First-principles data

SeO₂ (selenium dioxide) [P2₁2₁2₁, orthorhombic] by r2SCAN+D3(BJ) (remark: doubtful) → average electron effective mass 1.94 mₑ
Fe₂PtB₂ [P4/mbm, tetragonal] by HSE06 → N(E) within ~0.2 eV of EF 0.252 states/eV per atom, degree of spin polarisation around EF -47.19 %, largest local magnetic moment (spin contribution) 2.971 μ_B
TaCo [P4/mmm, tetragonal], on the lattice of TaPd by SCAN → magnetization M 0.63 Bohr magnetons per atom
LuTe [P63/mmc] by mTASK → calculated bandgap energy 0.00 eV
Ba2SrPbS4 [P2/m], on the lattice of Ba2SrCaS4 by r2SCAN → avg. NN distance rNN 3.047 Å, average Pb-site bond length (6 nearest neighbors) 3.028 Å
HfTi₂PdNi₃As₄ [Pm, monoclinic] by PBEsol → θD from elastic constants 380.2 K
C₃₀H₃₂N₂O₂ [P1̄, triclinic], at 3 GPa by rVV10 (remark: doubtful: the cell isn't fully relaxed) → lowest zone-center optical phonon frequency (negative if imaginary) 65.53 cm^-1
Ta2WFe [P4/mmm], no spin by WC → N(E) within ~0.4 eV of EF 0.809 states/eV per atom